{"compound": "Rh7Cd", "space_group": "Fm-3m", "method": "GGA-PBEsol", "volume [Å^3/atom]": 14.1}
{"compound": "MgHfPtZn", "space_group": "P42/mmc", "method": "HSE", "volume [Å^3/atom]": 17.2}